Computed values

At the DFT-PBEsol level, BaSrTiRuO6 [F-43m] shows a net spin moment of 0.20 μB/atom.